BaSrFe4P2As2 in #38
functional: r2SCAN
density: 6.106 g/cm³
mean distance to the nearest neighbour: 2.425 Å
lattice constant a: 5.433 Å
lattice constant b: 5.433 Å
lattice constant c: 12.16 Å
mean distance from Sr to its 22 nearest neighbours: 3.592 Å

Mo2PtS6 in #12
functional: rVV10
density: 5.596 g/cm³
mean distance to the nearest neighbour: 2.410 Å
lattice constant a: 13.08 Å
lattice constant b: 3.388 Å
lattice constant c: 8.038 Å
β of the conventional cell: 105.1 °

Rb2PdSe2 in Immm
functional: r2SCAN
density: 4.883 g/cm³
mean distance to the nearest neighbour: 2.904 Å
lattice constant a: 3.806 Å
lattice constant b: 7.665 Å
lattice constant c: 10.15 Å
mean distance from the Rb site to its 17 nearest neighbours: 3.896 Å

CuAgGeS2Te in #1
functional: r2SCAN
density: 5.260 g/cm³
mean distance to the nearest neighbour: 2.355 Å
mean distance from Ag to its 4 nearest neighbours: 2.624 Å
mean distance from Cu to its 4 nearest neighbours: 2.383 Å

AuTlSe2 in C2
functional: PBEsol
density: 8.555 g/cm³
mean distance to the nearest neighbour: 2.514 Å
lattice constant a: 6.108 Å
lattice constant b: 6.143 Å
β of the conventional cell: 91.65 °
mean distance from the Tl site to its 4 nearest neighbours: 2.727 Å

CaIn2Te4 in I-4
functional: PBEsol
density: 5.326 g/cm³
mean distance to the nearest neighbour: 2.843 Å
lattice constant a: 7.287 Å
lattice constant c: 9.162 Å
mean distance from the Ca site to its 4 nearest neighbours: 3.187 Å

K5H4I in #71
functional: r2SCAN
density: 1.892 g/cm³
mean distance to the nearest neighbour: 2.856 Å
lattice constant a: 4.191 Å
lattice constant b: 6.436 Å
lattice constant c: 21.24 Å
mean distance from the I site to its 6 nearest neighbours: 3.336 Å

Pb3CdTe2S2 in Pmmm
functional: r2SCAN
density: 7.398 g/cm³
mean distance to the nearest neighbour: 3.031 Å
lattice constant a: 4.391 Å
lattice constant b: 6.107 Å
lattice constant c: 8.816 Å
mean distance from S to its 6 nearest neighbours: 3.095 Å

In4NP2Bi in #156
functional: r2SCAN
density: 6.022 g/cm³
mean distance to the nearest neighbour: 2.452 Å
lattice constant a: 4.115 Å
lattice constant c: 13.99 Å
mean distance from the Bi site to its 4 nearest neighbours: 2.854 Å

Ti7InN2 in Fm-3m
functional: r2SCAN
density: 5.463 g/cm³
mean distance to the nearest neighbour: 2.259 Å
lattice constant a: 8.345 Å
mean distance from the In site to its 12 nearest neighbours: 2.950 Å

Hf2CrN in Immm
functional: PBEsol
density: 11.88 g/cm³
mean distance to the nearest neighbour: 2.031 Å
lattice constant a: 3.228 Å
lattice constant b: 3.676 Å
lattice constant c: 9.969 Å
mean distance from the Cr site to its 2 nearest neighbours: 1.838 Å

Be2Zn5S4Se3 in #160
functional: r2SCAN
density: 4.341 g/cm³
mean distance to the nearest neighbour: 2.272 Å
lattice constant a: 3.790 Å
lattice constant c: 65.49 Å
mean distance from the Be site to its 4 nearest neighbours: 2.242 Å

GaS in #58
functional: PBEsol
density: 4.246 g/cm³
lattice constant c: 3.641 Å
measured: GaS (P63/mmc): density = 3910 kg/m³

Sr2AuSb in #38
functional: r2SCAN
density: 6.366 g/cm³
mean distance to the nearest neighbour: 3.213 Å
lattice constant a: 4.759 Å
lattice constant b: 4.488 Å
lattice constant c: 12.07 Å
shortest distance from Au to another atom: 3.127 Å

PtTiTe3S in #156
functional: rVV10
density: 7.023 g/cm³
mean distance to the nearest neighbour: 2.669 Å
lattice constant a: 3.915 Å
lattice constant c: 11.72 Å
mean distance from the Ti site to its 6 nearest neighbours: 2.693 Å

Zr2GaN in #166
functional: r2SCAN
density: 6.881 g/cm³
mean distance to the nearest neighbour: 2.431 Å
lattice constant a: 3.262 Å
lattice constant c: 20.92 Å
mean distance from the Zr site to its 3 nearest neighbours: 2.273 Å

SrZnGa4 in #191
functional: r2SCAN
density: 5.803 g/cm³
mean distance to the nearest neighbour: 2.785 Å
lattice constant a: 4.504 Å
lattice constant c: 7.035 Å
mean distance from the Zn site to its 12 nearest neighbours: 2.940 Å

Ti3Mo3Si4 in #38
functional: r2SCAN
density: 6.188 g/cm³
mean distance to the nearest neighbour: 2.472 Å
lattice constant a: 3.429 Å
lattice constant b: 9.287 Å
lattice constant c: 9.165 Å
mean distance from the Mo site to its first shell of neighbours: 2.565 Å

V2Re in #164
functional: r2SCAN
density: 11.73 g/cm³
mean distance to the nearest neighbour: 2.583 Å
lattice constant a: 4.208 Å
lattice constant c: 2.661 Å
mean distance from the Re site to its 8 nearest neighbours: 2.602 Å

NaAg2BiBr4Cl2 in #1
functional: r2SCAN
density: 4.820 g/cm³
mean distance to the nearest neighbour: 2.739 Å
lattice constant a: 7.089 Å
lattice constant b: 7.181 Å
lattice constant c: 7.676 Å
mean distance from Br to its 4 nearest neighbours: 2.903 Å

SrSnCl6 in #225
functional: HSE06
density: 2.300 g/cm³
mean distance to the nearest neighbour: 2.493 Å
lattice constant a: 10.66 Å
mean distance from the Cl site to its first shell of neighbours: 2.436 Å

LaNi2In2B in P4/mmm
functional: r2SCAN
density: 7.844 g/cm³
mean distance to the nearest neighbour: 2.412 Å
lattice constant a: 4.161 Å
lattice constant c: 6.074 Å
mean distance from the Ni site to its 2 nearest neighbours: 2.080 Å

Zr2Sn in #194
functional: r2SCAN
density: 7.548 g/cm³
mean distance to the nearest neighbour: 2.944 Å
lattice constant a: 5.061 Å
lattice constant c: 5.974 Å
mean distance from the Zr site to its first shell of neighbours: 3.191 Å

CuAgS2C2O6F6 in #146
functional: r2SCAN+D3(BJ)
density: 3.268 g/cm³
mean distance to the nearest neighbour: 1.503 Å
lattice constant a: 5.054 Å
mean distance from Ag to its 6 nearest neighbours: 2.482 Å
mean distance from Cu to its 6 nearest neighbours: 2.257 Å

AuInGe in F-43m
functional: r2SCAN
density: 9.577 g/cm³
mean distance to the nearest neighbour: 2.787 Å
lattice constant a: 6.436 Å
mean distance from the Au site to its 4 nearest neighbours: 2.787 Å

NbVS5 in P21/m
functional: r2SCAN+D3(BJ)
density: 3.320 g/cm³
mean distance to the nearest neighbour: 2.207 Å
lattice constant a: 7.680 Å
lattice constant b: 4.586 Å
lattice constant c: 8.639 Å
β of the conventional cell: 90.71 °

BaYLiAg in #139
functional: r2SCAN
density: 4.763 g/cm³
mean distance to the nearest neighbour: 3.217 Å
lattice constant a: 5.469 Å
lattice constant c: 15.90 Å
mean distance from Ag to its 5 nearest neighbours: 3.098 Å
mean distance from Li to its 5 nearest neighbours: 3.202 Å

BaMgTe2 in #166
functional: r2SCAN
density: 5.031 g/cm³
mean distance to the nearest neighbour: 3.168 Å
lattice constant a: 4.582 Å
lattice constant c: 22.70 Å
mean distance from the Ba site to its 6 nearest neighbours: 3.455 Å

Os2B3 in #194
functional: r2SCAN
density: 14.34 g/cm³
mean distance to the nearest neighbour: 2.067 Å
lattice constant a: 2.928 Å
lattice constant c: 12.88 Å
mean distance from the Os site to its 7 nearest neighbours: 2.201 Å
measured: density = 14.48 g/cm³ (hexagonal, theoretical density), a = 2.91, c = 12.91 Å (hexagonal)

V3Si in #123
functional: r2SCAN
density: 5.782 g/cm³
mean distance to the nearest neighbour: 2.566 Å
lattice constant a: 3.104 Å
lattice constant c: 5.391 Å
mean distance from the Si site to its 14 nearest neighbours: 2.732 Å
measured: V3Si (A15, Pm-3n): density = 5.76 g/cm³ (calculated from X-ray cell)

Ca3SSe2 in P-3m1
functional: r2SCAN
density: 3.407 g/cm³
mean distance to the nearest neighbour: 2.921 Å
lattice constant a: 4.145 Å
lattice constant c: 10.16 Å
mean distance from the Ca site to its 6 nearest neighbours: 2.932 Å

BaPb2 in #62
functional: r2SCAN
density: 7.868 g/cm³
mean distance to the nearest neighbour: 3.280 Å
lattice constant a: 10.07 Å
lattice constant b: 7.385 Å
lattice constant c: 12.53 Å
mean distance from the Pb site to its 3 nearest neighbours: 3.113 Å